DFT results

ordered Ge0.125Si0.875 (Pm) / MACE-MPA-0 (machine-learned potential) / formation enthalpy 0.0 eV atom⁻¹
Ba2Nb2O7 (Cmc21) / SevenNet-l3i5 (machine-learned potential) / formation enthalpy -2.8 eV atom⁻¹
V3HfSi8 (Amm2) / PET-OMAD-S (machine-learned potential) / formation enthalpy -0.5 eV atom⁻¹
Mn2NdSi2 (I4/mmm) / LAK (remark: doubtful: it includes the strain energy of another functional's geometry) / formation enthalpy -0.3 eV atom⁻¹
ordered Sn0.25Ge0.75O2 (C2/m) / SevenNet-0 (machine-learned potential) / formation enthalpy -1.6 eV atom⁻¹
PtSnSe4 (P-3m1) / PET-OMat-S (machine-learned potential) (remark: doubtful: it includes the strain energy of another functional's geometry) / formation enthalpy -0.4 eV atom⁻¹
Pb2CGe (P-4m2) / LAK (remark: doubtful: it includes the strain energy of another functional's geometry) / formation enthalpy 1.0 eV atom⁻¹
Ni2IrRuSi8 (P4/mmm) / PET-OMat-S (machine-learned potential) / formation enthalpy -0.4 eV atom⁻¹